Q: What does HSE06-D3(BJ)//r²SCAN+rVV10 with a CCSD(T) cluster correction give for the etch step (*NH)SiF(CH3)2 + H2O(g) → *NH2 + SiF(CH3)2(OH)(g) (H2O breaking the last Si-N back bond) on low-cristobalite SiO2(101) carrying 4.9 single silanol (≡Si–OH) sites per nm² (1.63 nm² cell) (remark: r2SCAN+rVV10 missed its lab check on barriers)?
A: The activation barrier (from the adsorbed state) is 1.35 eV, the transition-state energy (relative to the separated reactants) is 0.84 eV and the reverse barrier (from the adsorbed products) is 1.46 eV.